First-principles data

formula  space group  system  theory  remark  result  expt.
cubic LiCd7  Fm-3m, no. 225  -  r2SCAN  -  total magnetic moment per atom 0.0 μB per atom  -
tetragonal AgZn2InS4  I-4, no. 82  temperature: 300  r2SCAN  -  phonon thermal conductivity κ_ph in the direction where it is highest, from the Boltzmann equation with r2SCAN at room temperature 4.12 W m⁻¹ K⁻¹; mean κ_lat at room temperature with no phonon–isotope scattering (r2SCAN phonon BTE) 3.87 W m⁻¹ K⁻¹; 4ph scattering rate Γ_4ph normalised by the total rate for heat-carrying modes at room temperature (BTE with r2SCAN force constants) 28.3 %; phonon MFP at 50% of cumulative κ_L at room temperature from the Boltzmann transport equation with r2SCAN 86.7 nm; lattice thermal conductivity κ_a at room temperature from r2SCAN BTE calculations 4.12 W m⁻¹ K⁻¹; lattice thermal conductivity along the b axis at room temperature (BTE, r2SCAN) 4.12 W m⁻¹ K⁻¹  -
rhombohedral Mg2ScSbO6 (2-1-16)  R3, no. 146  -  r2SCAN  -  surface energy 1.7 J/m^2  -
tetragonal CdMnGa4S8  P-4, no. 81  -  r2SCAN+rVV10  -  total magnetic moment per atom 0.0 μB per atom  -
orthorhombic BaSmCuS3  Cmcm, no. 63  -  r2SCANh  4f levels left out  computed smallest direct gap 2.23 eV; computed E_gap with SO coupling 1.99 eV  -
tetragonal Zr3Si2 (100)  P4/mbm, no. 127  -  r2SCAN  -  work function Φ 3.6 eV  -
monoclinic Cu2TiSe3  C2/m, no. 12  -  HSEsol  -  total magnetic moment per atom 0.0 μB per atom  -
orthorhombic KCuS  Pnma, no. 62  -  DD-r2SCANH with spin-orbit coupling  -  DD-r²SCANH E_g(min. direct) − E_g(fundamental) 0.04 eV  -
monoclinic Mg2V4O9  Cc, no. 9  -  r2SCAN+U  -  modulus of rigidity (G) 95 GPa; modulus of elasticity 246 GPa  -
orthorhombic V6Mo5Ir (123)  Immm, no. 71  -  r2SCAN  -  work function Φ 4.6 eV  -
diopside (CaMgSi2O6)  -  -  r2SCAN  -  lattice thermal conductivity κ_a at room temperature from r2SCAN BTE calculations 6.83 W m⁻¹ K⁻¹; lattice thermal conductivity along the b axis at room temperature (BTE, r2SCAN) 5.81 W m⁻¹ K⁻¹; phonon thermal conductivity along the c axis at room temperature from r2SCAN Boltzmann transport calculations 10.37 W m⁻¹ K⁻¹; phonon MFP at 50% of cumulative κ_L at room temperature from the Boltzmann transport equation with r2SCAN 22.0 nm; mean κ_lat at room temperature with no phonon–isotope scattering (r2SCAN phonon BTE) 7.81 W m⁻¹ K⁻¹; 4ph scattering rate Γ_4ph normalised by the total rate for heat-carrying modes at room temperature (BTE with r2SCAN force constants) 6.5 %  thermal conductivity 4.27 W/(m K) (diopside, polycrystal, 293 K, natural aggregate, density 3.24 g/cm3)
rhombohedral SnSiO3  R-3, no. 148  -  AMSET without the carriers' screening of phonons (r2SCAN's bands fitted to HSE06's, with spin-orbit coupling)  -  Fröhlich scattering fraction for holes in the impurity-free crystal at 900 K 93 %; p-type power factor anisotropy at 900 K (AMSET, best-axis peak over worst-axis value at the same doping) 1.3; doping-optimised p-type AMSET power factor along the most favourable axis at 900 K 3.0 μW/(cm K²); AMSET electrical conductivity at 900 K for a hole concentration of 10¹⁹ cm⁻³ 19 S/cm; AMSET carrier mobility at a p-type doping level of 10¹⁹ cm⁻³ and T = 900 K 12 cm2/V·s  -
orthorhombic Mn3Ni5 (110)  Cmmm, no. 65  -  r2SCAN  -  surface energy 2.3 J/m^2  -
orthorhombic Ti2NbAl  Cmcm, no. 63  -  r2SCAN  -  computed E_g 0.0 eV  -
monoclinic AsTeSe  C2/m, no. 12  -  HSE06+D3  -  formation energy 0.0 eV per atom  -
monoclinic SrPbO2  P21/m, no. 11  -  Boltzmann equation in r2SCAN+rVV10  relaxed again to a c axis 6% shorter than its try's  Wigner coherence term as a fraction of the total lattice thermal conductivity at room temperature (r2SCAN, Boltzmann transport) 3.79 %; mode-averaged phonon linewidth normalized by frequency at room temperature with the r2SCAN meta-GGA 3.0 %  -